DFT results

Within DFT (r2SCAN), an H atom (of a hydroxyl; nearest O at 1.002 and 1.70 Å; its O has Ga at 1.90 Å (which has 4 O), Ga at 2.06 Å (5 O)) at an O vacancy holding two H (charge +2; as one H on metal and a hydroxyl; the missing O was bonded to 1 Ga and 2 Zn; nearest metals Ga at 2.1 Å, Zn at 2.2 Å, Zn at 2.5 Å, Zn at 3.3 Å and Ga at 3.9 Å) in a-InGaZnO4 (low density, 5.53 g/cc) (remark: such values missed their lab check, which had only other elements; a learned potential made the glass) is found to have a ²H quadrupole coupling constant C_Q of 0.188 MHz and a quadrupolar asymmetry of 0.07.